Sc₅Co₄Ni [P4/mmm], ε = +2.4% along [100], all other strain components zero | SevenNet-l3i5 (machine-learned potential) | E_strain 4.504 meV/atom | uniaxial stress (+ tensile, − compressive) 3.832 GPa
GaAl3N2P2 [P3m1], +4.5% biaxial strain in the (0001) plane, other dimensions held | r²SCAN | E_strain 46.95 meV/atom | average in-plane normal stress (+ tensile, − compressive) 9.899 GPa
Mo₂CrS₂Se₄ [P3m1], biaxially strained by -2% in the (0001) plane | r²SCAN+rVV10 (remark: not the ground state; doubtful) | E_strain 11.36 meV/atom | average in-plane normal stress (+ tensile, − compressive) -4.806 GPa
NaCl-type indium(II) selenide, +2.25% (001) biaxial strain, out-of-plane dimension fixed | PET-OMAD-S (machine-learned potential) | E_strain 8.778 meV/atom | average in-plane normal stress (+ tensile, − compressive) 2.364 GPa
HfZrN₂O [I4mm], +0.5% axial strain in the [110] direction | MACE-MPA-0 (machine-learned potential) | E_strain 0.268 meV/atom | uniaxial stress (+ tensile, − compressive) 0.962 GPa
PtSnSeS₂ [C2/m], biaxially strained by -0.75% in the (010) plane | optB88-vdW | E_strain 0.454 meV/atom | average in-plane normal stress (+ tensile, − compressive) -0.369 GPa
Ga₄CO₄ [I4̄], +0.5% axial strain in the [110] direction | PBEsol | E_strain 0.114 meV/atom | uniaxial stress (+ tensile, − compressive) 0.575 GPa
MgCu2SiS4 [I-42m], +2.25% biaxial strain in the (001) plane, other dimensions held | PBEsol | E_strain 10.39 meV/atom | average in-plane normal stress (+ tensile, − compressive) 3.855 GPa
HfSeH₂ [R3̄m], biaxially strained by -3% in the (0001) plane | vdW-DF3-opt1 | E_strain 19.93 meV/atom | average in-plane normal stress (+ tensile, − compressive) -8.717 GPa
Sr₂GeSe₄ [Ama2], biaxially strained by -1.5% in the (001) plane | r²SCAN | E_strain 2.120 meV/atom | average in-plane normal stress (+ tensile, − compressive) -0.782 GPa
Cs₂CoS₂F [P3̄m1], +0.75% axial strain in the [0001] direction | PET-OMAD-S (machine-learned potential) | E_strain 0.340 meV/atom | uniaxial stress (+ tensile, − compressive) 0.693 GPa
4H-stannic sulfide, sheared by +3.6% between the [0001] and [11̄00] axes | LDA | E_strain 1.153 meV/atom | shear stress σs 0.447 GPa
ordered Si₀.₅Sn₀.₅ [P6̄m2], biaxially strained by -1% in the (0001) plane | PBEsol | E_strain 2.538 meV/atom | average in-plane normal stress (+ tensile, − compressive) -1.538 GPa
In2Al2PAs3 [R3m], +1.12% shear strain between [1-100] and [11-20] | r²SCAN+D3(BJ)-ATM | E_strain 0.396 meV/atom | shear stress σs 0.460 GPa
Cu₂SiO₃ [Cmc2₁], biaxially strained by -0.8% in the (100) plane | rVV10 | E_strain 0.920 meV/atom | average in-plane normal stress (+ tensile, − compressive) -1.159 GPa
HfSn₂S₅Se [Cm], -4.5% axial strain in the [001] direction | PET-MAD-S 1.6+D3(BJ) (machine-learned potential) | E_strain 6.101 meV/atom | uniaxial stress (+ tensile, − compressive) -2.040 GPa
InAl₂NAs₂ [P3m1], +3% (0001) biaxial strain, out-of-plane dimension fixed | PBEsol | E_strain 20.09 meV/atom | average in-plane normal stress (+ tensile, − compressive) 5.115 GPa
B3P2Sb [Imm2], +3.6% uniaxial strain along [100], other dimensions held | PET-OMat-S (machine-learned potential) | E_strain 14.84 meV/atom | uniaxial stress (+ tensile, − compressive) 9.348 GPa
GaAlBP₃ [P3m1], biaxially strained by +1.5% in the (0001) plane | AM05 | E_strain 4.705 meV/atom | average in-plane normal stress (+ tensile, − compressive) 2.885 GPa
CsCl-type CoSi [Pm-3m], +1% uniaxial strain along [001] | PET-OMat-S (machine-learned potential) | E_strain 0.096 meV/atom | uniaxial stress (+ tensile, − compressive) 0.190 GPa
KIrS₂ [R3m], +1.5% axial strain in the [0001] direction | r²SCAN | E_strain 1.233 meV/atom | uniaxial stress (+ tensile, − compressive) 1.300 GPa
ordered Ge₀.₂₅Si₀.₇₅ [P6̄m2], biaxially strained by -3% in the (0001) plane | PET-MAD-S 1.6 (machine-learned potential) | E_strain 25.05 meV/atom | average in-plane normal stress (+ tensile, − compressive) -6.778 GPa
In5Ga2P5As2 [R3m], -0.75% biaxial strain in the (0001) plane | r²SCAN | E_strain 1.290 meV/atom | average in-plane normal stress (+ tensile, − compressive) -1.120 GPa
Ga₂Al₅As₂Sb₅ [R3m], ε = +2.4% along [0001], all other strain components zero | Hartree-Fock | E_strain 6.969 meV/atom | uniaxial stress (+ tensile, − compressive) 3.225 GPa